First-principles data

Formula & Case & Theory & Remark & Energy of the transition state less that on the clean surface, both relative to the gas [eV] \\
\hline
the reaction AlH3(N(CH3)3)* → AlH2(N(CH3)3)* + H* on Ir(111) precovered with 3.1 acac per nm² & 1.61 nm² cell, acac: acetylacetonate & optB88-vdW//rev-vdW-DF2 & the same calculation in rev-vdW-DF2 missed its lab check on clean surfaces' barriers; the layer has a lower arrangement that the search missed; the layer rearranges into a higher form than its reference, and a lower one may exist; the search may have missed a lower arrangement of the layer; the clean surface's cell may differ in width & 1.11 \\
splitting of surface-bound SiH3N(CH3)2 into adsorbed SiH2N(CH3)2 and one hydrogen adatom on the silicon-terminated (110) face of Mo3Si precovered with 14.8 fluorine atoms per square nanometer & simulation cell of 1.35 nm² in the surface plane & RPBE//rev-vdW-DF2 & the surface itself rearranges; counts from the reactant's rearranged layer; the top may be too high, as its layer is in a higher form than the reactant's; may include a further rebuilding of the surface; the saddle is mainly another motion than the bond's breaking; it binds differently on the clean surface & 2.60 \\
the reaction Al(C2H5)3* → Al(C2H5)2* + C2H5* on Al/Sc-terminated Al3Sc(111) precovered with 2.5 Me-amd per nm² & 2.03 nm² cell, Me-amd: N,N'-dimethylacetamidinate & r2SCAN+rVV10//rev-vdW-DF2 & the same calculation in rev-vdW-DF2 missed its lab check on clean surfaces' barriers; the layer rearranges into a higher form than its reference, and a lower one may exist; the clean surface's cell may differ in width & 1.34 \\
the reaction NiCp(NO)* → Ni(Cp)* + NO* on Si-terminated NiSi2(111) precovered with 2.6 N(CH3)2 per nm² & 1.15 nm² cell & optB88-vdW//rev-vdW-DF2 & the same calculation in rev-vdW-DF2 missed its lab check on clean surfaces' barriers; it binds differently on the clean surface & 0.09 \\